We ran PBEsol on Hf2Ir2CoNiAl2 [P-4m2] (uniaxial [100] strain of -2%) and found that its net magnetization is 0.1 μB per atom.

We ran PBEsol on MnCo2Ga3 [P4/mmm] (under 12 GPa) and found that its net magnetization is 0.4 μB per atom.

We ran r²SCAN on Mn4FeRu3Ni4Ga4 [P-43m] (+1.5% uniaxial strain along [111], other dimensions held) (remark: doubtful) and found that its net magnetization is 1.0 μB per atom.

We ran r²SCAN on LaRuMnSi2 [I-4m2] and found that its net magnetization is 0.5 μB per atom.

When FeRh4ZnSn2 [P4/mmm] is calculated with PBEsol (remark: not the ground state), the net magnetization is 0.5 μB per atom.

We ran HSE06 on MgV2P2O10 [C2/m] (uniaxial [010] strain of +1%) and found that its net magnetization is 0.1 μB per atom.

When NbFe4Co [F-43m] is calculated with PBEsol, the net magnetization is 1.2 μB per atom.

We ran LDA on AgNi2VS4 [P-42m] (biaxial ε∥ = +1%, (001) plane) (remark: doubtful: the smearing may have much effect on the result) and found that its net magnetization is 0.0 μB per atom.

When V2Sn3S2Se8 [P3m1] is calculated with r2SCAN+rVV10, the net magnetization is 0.1 μB per atom.

We ran mBEEF on TiCoCu [P4/nmm] and found that its net magnetization is 0.3 μB per atom.

We ran HSE06 on NpCuSbO [P4/nmm] and found that its net magnetization is 0.9 μB per atom.

We ran rSCAN on FeRh3Al2 [P4/mmm] (biaxial ε∥ = -0.8%, (001) plane) and found that its net magnetization is 0.7 μB per atom.

When AgSnZnMnSe4 [C2] (spiral magnetic structure, 120° turn angle) is calculated with r²SCAN, the net magnetization is 0.0 μB per atom.

When BaLaMn2S5 [P4/mmm] is calculated with PBEsol+SOC, the net magnetization is 0.9 μB per atom.

When CoPt5Zn4 [P4/mmm] is calculated with PBEsol, the net magnetization is 0.2 μB per atom.

We ran PBEsol on Ba3HfTiMnO9 [P3m1] and found that its net magnetization is 0.2 μB per atom.